Simulation summary

compound; method; remark; result
amorphous In0.75Zn0.13Ge0.12O1.5; r²SCAN+rVV10; a learned potential made the glass; "electronic dielectric constant 4.29; total static dielectric constant 14.6"
amorphous B45N29H26 at 2.031 g/cm³; r²SCAN+rVV10; a learned potential made the glass; "minimum thermal conductivity κ_min at 300 K from the Cahill model 1.8 W m⁻¹ K⁻¹; Cahill minimum lattice thermal conductivity κ_min at high temperature 3.1 W m⁻¹ K⁻¹; longitudinal sound speed c_L 9.92 km/s; S-wave velocity 5.61 km/s"
a-Hf19.4Nb11.9O68.7; r²SCAN+rVV10; a learned potential made the glass; "electronic dielectric constant 4.56; total static dielectric constant 20.1"
a-GeSbSeS (atomic ratio Ge:Sb:Se:S = 22:13:21:44); r²SCAN with HSE06's shift; "a learned potential made the glass; this method failed a lab check: Tauc gap, between like materials"; calculated band gap energy by the Tauc method 2.039 eV